| crystal | symmetry | system | theory | remark | result | experiment |
|---|---|---|---|---|---|---|
| orthorhombic Mg2Ag5Cu | Pbam | - | SCAN+rVV10 | - | N(E) within ~0.4 eV of E_F 0.275 states/eV per atom | - |
| orthorhombic TaNb3VN5 | Amm2 | neutral N-site vacancy (site 1 of 5), 50 atoms per supercell | DFT-PBEsol | - | N(E) within ~0.4 eV of E_F 0.235 states/eV per atom | - |
| 1T-vanadium diselenide | P-3m1 | P substitutional on Se, sublattice concentration 1/18 | HSE06+D3(BJ) | - | N(E) within ~0.4 eV of E_F 0.207 states/eV per atom; spin polarization near E_F 33.89 %; net μ_spin per cell 9.415 μ_B; largest single-site spin moment (m_max) 1.491 μ_B | - |
| TaPtSSe3 | P3m1 | neutral H interstitial, 24-atom cell | r2SCAN+rVV10 | - | N(E) within ~0.4 eV of E_F 0.308 states/eV per atom | - |
| hexagonal MoVS2Se2 | P-6m2 | Bi substitutional on Mo, sublattice concentration 1/4 | SOGGA | - | N(E) within ~0.4 eV of E_F 0.628 states/eV per atom; spin polarization near E_F -15.72 %; net μ_spin per cell 2.835 μ_B; largest single-site spin moment (m_max) 0.705 μ_B | - |
| tetragonal La2Ir4CuGa3 | P-4m2 | neutral Ga-site vacancy (4-fold site), 30 atoms per supercell | DFT-HSE06 | - | N(E) within ~0.4 eV of E_F 0.345 states/eV per atom | - |
| cubic manganese aluminum (MnAl) | Pm-3m | - | DFT-r2SCAN | - | N(E) within ~0.4 eV of E_F 0.507 states/eV per atom; spin polarization near E_F -39.32 %; largest single-site spin moment (m_max) 3.377 μ_B | MnAl (τ, P4/mmm): ordered moment 1.94 μB (for Mn) |
| orthorhombic Sr5Pd2Ag | Fmmm | - | DFT-HSE06 | - | N(E) within ~0.4 eV of E_F 0.514 states/eV per atom | - |
| tetragonal Sc5Pd4Zn | P4/mmm | neutral Zn-site vacancy, 40 atoms per supercell | r2SCAN+SOC | - | N(E) within ~0.4 eV of E_F 0.680 states/eV per atom | - |
| Ca3WN3 | P63/m | P substituting for N, 1 in 12 | MS-B86bl | - | N(E) within ~0.4 eV of E_F 0.380 states/eV per atom | - |
| Fe3Ga2 | R-3m | Sn substituting for Ga, 1 in 14 | DFT-r2SCAN | - | N(E) within ~0.4 eV of E_F 0.483 states/eV per atom; spin polarization near E_F -41.85 %; net μ_spin per cell 52.35 μ_B; largest single-site spin moment (m_max) 2.752 μ_B | - |
| cubic Ba3Ta4O12 | Im-3m | Nb substitutional on Ta, sublattice concentration 1/8 | OFR2 | - | N(E) within ~0.4 eV of E_F 0.177 states/eV per atom | - |
| monoclinic Ta4Nb3VC8 | P2/m | neutral Ta-site vacancy (site 1 of 3), 32 atoms per supercell | DFT-HSE06 | - | N(E) within ~0.4 eV of E_F 0.298 states/eV per atom | - |
| rhombohedral CaIrGaAl | R3m | - | mTASK | - | N(E) within ~0.4 eV of E_F 0.325 states/eV per atom | - |
| Nb4WMo3 | P4/mmm | Cr substituting for Mo (site 1 of 2), 1 in 12 | DFT-HSE06 | - | N(E) within ~0.4 eV of E_F 0.606 states/eV per atom | - |
| tetragonal Mg5PtZn4 | P4/mmm | Li substitutional on Mg (next to 6 Mg and 8 Zn), sublattice concentration 1/20 | DFT-r2SCAN | doubtful | N(E) within ~0.4 eV of E_F 0.252 states/eV per atom | - |
| Sr2Ag2NiO2Se2 | I4/mmm | neutral Ag vacancy, 36-atom cell | DFT-PBEsol | - | N(E) within ~0.4 eV of E_F 0.674 states/eV per atom; spin polarization near E_F -26.85 % | - |
| rhombohedral Sc4AuZnGa2 | R-3m | - | v2-sregTM | - | N(E) within ~0.4 eV of E_F 0.692 states/eV per atom | - |
| L12 VRh3 | - | Au substitutional on Rh, sublattice concentration 1/24 | DFT-HSE06 | - | N(E) within ~0.4 eV of E_F 0.455 states/eV per atom | - |
| orthorhombic BaCu3O4 | Cmmm | Bi substitutional on Cu (site 1 of 2), 8.33% Bi doping | DFT-r2SCAN | - | N(E) within ~0.4 eV of E_F 0.185 states/eV per atom; spin polarization near E_F -40.52 %; net μ_spin per cell 4.282 μ_B; largest single-site spin moment (m_max) 0.522 μ_B | - |
| TiVO4 | Pmc21 | - | DFT-PBEsol | - | N(E) within ~0.4 eV of E_F 0.244 states/eV per atom; spin polarization near E_F 67.40 %; largest single-site spin moment (m_max) 0.776 μ_B | - |
| tetragonal Ti4Ga5Sn | P4/m | Ge substitutional on Ga (next to 5 Ga, 1 Sn and 6 Ti), sublattice concentration 1/15 | SOGGA11 | - | N(E) within ~0.4 eV of E_F 0.549 states/eV per atom | - |
| orthorhombic SrAl | Cmcm | - | DFT-HSE06 | - | N(E) within ~0.4 eV of E_F 0.613 states/eV per atom | - |
| trigonal V6CuP | P3 | - | vdW-DF2 | - | N(E) within ~0.4 eV of E_F 1.163 states/eV per atom | - |
| trigonal ordered TaWS3.5Te0.5 | P3m1 | - | BEEF-vdW | - | N(E) within ~0.4 eV of E_F 0.364 states/eV per atom | - |
| hexagonal ordered Hf0.5Zr0.5Pd2In | P-6m2 | neutral In-on-Pd antisite (next to 3 Hf, 3 In, 4 Pd and 1 Zr), 32 atoms per supercell | DFT-r2SCAN | - | N(E) within ~0.4 eV of E_F 0.500 states/eV per atom | - |
| orthorhombic BaNiGe | Pnma | Sb substitutional on Ge, sublattice concentration 1/8 | optB88-vdW | - | N(E) within ~0.4 eV of E_F 0.607 states/eV per atom | - |
| Fe5Co6Si | Immm | - | DFT-r2SCAN | - | N(E) within ~0.4 eV of E_F 0.390 states/eV per atom; spin polarization near E_F -26.89 %; largest single-site spin moment (m_max) 3.149 μ_B | - |
| hexagonal Ta2NbN3 | P-6 | - | LAK | - | N(E) within ~0.4 eV of E_F 0.099 states/eV per atom | - |
| tetragonal Pt2Cu3 | P42/m | - | r2SCAN+SOC | - | N(E) within ~0.4 eV of E_F 0.587 states/eV per atom | - |
| B2 RuAl | Pm-3m | - | LAK | - | N(E) within ~0.4 eV of E_F 0.718 states/eV per atom | - |
| β-PdCu | - | Re substitutional on Pd, sublattice concentration 1/16 | DFT-HSE06 | doubtful: a missing or small moment may come from starting with too little spin, or none | N(E) within ~0.4 eV of E_F 0.399 states/eV per atom | - |